We ran r2SCAN+rVV10 on an orthorhombic (Pca2_1) Hf0.5Zr0.5O2(001) ferroelectric capacitor with Ti-terminated TiN(111) electrodes at zero bias (8 cation planes thick, ordered alloy, rock-salt TiN strained to fit the film, abrupt single-domain model, polarization counted from cubic fluorite, with 1/2 O removed and 1/2 N added for each outermost cation at its top interface, polarized toward the top interface, at the interface that the polarization points away from) (remark: not checked against measurements; the film became distorted at an interface) and found that its density of atomic contacts across the interface between film-side Hf and electrode-side Ti is 12.6 per nm², its min. contact length (film Hf to electrode Ti) is 2.92 Å and its average Hf(film)–Ti(electrode) contact distance is 3.39 Å.